O vacancy with added NH near the interface of SiO2 on the polar faces of 4H-SiC (model 3), 0.8 Å into a-SiO₂ from interface 1, SiO₂/4H-SiC(0001) (Si face)
functional: HISS
remark: one site in one model; one charge is only metastable; the passivant doesn't stay bonded at the defect; its rebonding leaves an atom further out short of a bond; the same calculation in HSE06 missed its lab check
thermodynamic transition level ε(+1/0) relative to the 4H-SiC valence band maximum: -0.39 eV
thermodynamic transition level ε(0/-1) relative to the 4H-SiC valence band maximum: 4.13 eV
thermodynamic transition level ε(-1/-2) relative to the 4H-SiC valence band maximum: 3.68 eV